First-principles data

Task: estimate the a test of r2SCAN+U+rVV10's magnetic order (no splitting calculated) result for wurtzite cobaltous oxide (remark: not an altermagnet).
Answer: mean altermagnetic splitting in HSE06 0.000 eV

Task: estimate the r²SCAN result for Li2SnGeS4 in I-42m.
Answer: density 3.39 g/cm³, energy above competing phases 37 meV/atom and cohesive energy 3.62 eV/atom

Q: What does r²SCAN give for BaTiN2 in P4/nmm?
A: The volume is 16.0 Å³ per atom.

Task: estimate the r²SCAN result for the (211) surface of Fe5Co24 in I-43m.
Answer: surface energy 2.56 J/m²

Q: What does r²SCAN give for the (11-20) surface of GaAlAsP in R3m?
A: The ionization energy is 5.52 eV.

Q: What does DD-r2SCANH give for Si2H2S3 in P-42_1c?
A: The calculated band gap is 5.31 eV.

Task: estimate the r²SCAN result for the (011) surface of Hf6TcFe5 in Immm (spin polarization neglected).
Answer: work function 3.58 eV

Task: estimate the HSE06 result for hafnium(IV) oxide in P4_2/nmc.
Answer: calculated band gap 6.36 eV
In experiments on HfO2 (phase not stated), the band gap is 5.8 eV (approximate).

Q: What does r²SCAN give for CaAl2Se2S2 in Ama2?
A: The bulk modulus is 43 GPa.

Task: estimate the r2SCAN+U result for Ni2Ge3O8 in P21/c.
Answer: largest atomic moment 1.69 μB, magnetisation 0.00 T and lead of parallel spins over the best other order -13.5 meV per magnetic atom

Task: estimate the r2SCAN+U result for TiV3O9 in C2/m (remark: the magnetic order is undecided).
Answer: largest atomic moment 0.68 μB, magnetisation 0.07 T, size of the spin polarisation at Fermi level 56 % and lead of parallel spins over the best other order 0.0 meV per magnetic atom

Q: What does r²SCAN give for the (111) surface of Er4AgAl12 in Im-3m?
A: The surface energy is 1.24 J/m².

Task: estimate the r²SCAN result for Fe2TcGa in I4/mmm.
Answer: largest atomic moment 2.73 μB, magnetisation 0.00 T, size of the spin polarisation at Fermi level 0.00 % and lead of parallel spins over the best other order -65 meV per magnetic atom

Q: What does HSE06 give for Cu2CdSiSe4 in Pmn21?
A: The volume is 22.8 Å³ per atom.

Q: What does r²SCAN give for boron carbide (B13C2)?
A: The shear modulus is 165 GPa and the Young's modulus is 399 GPa.
In the lab, it shows a shear modulus of 203 GPa and a Young's modulus of 480 GPa.

Task: estimate the r²SCAN result for TiFe in Pm-3m.
Answer: shear modulus 117 GPa and Young's modulus 295 GPa

Q: What does r2SCAN+DMFT at 600 K with a fixed double counting give for MnP-type FeAs in Pnma (double counting: fixed, kelvin: 600)?
A: The magnetic ions' share of the states at the poorer edge of the gap by DMFT, taken as 0 if there is no gap or a wide band sets it is 0.00 %.

Q: What does HSE06 give for Ba2PI in R-3m?
A: The calculated least direct gap is 1.98 eV.

Task: estimate the HSE06 result for MgBeTe2 in I-42d.
Answer: calculated least direct gap 2.87 eV and calculated band gap with spin-orbit coupling 2.58 eV

Q: What does PBEsol+DMFT at 600 K with a fixed double counting give for FeCo8 in I4/mmm?
A: The magnetic ions' share of the states at the poorer edge of the gap by DMFT, taken as 0 if there is no gap or a wide band sets it is 0.00 %.

Task: estimate the r2SCAN+rVV10 result for TlGe3SbTe5 in Cm.
Answer: bulk modulus 29 GPa

Task: estimate the r²SCAN result for the (101) surface of SrCaGe in Pnma.
Answer: surface energy 0.74 J/m²

Task: estimate the r2SCAN+DMFT at 600 K result for Mg2VO3 in P-3m1.
Answer: magnetic ions' share of the states at the poorer edge of the gap by DMFT, taken as 0 if there is no gap or a wide band sets it 92 %

Q: What does r²SCAN give for TmTiGe in P4/nmm?
A: The shear modulus is 63 GPa and the Young's modulus is 156 GPa.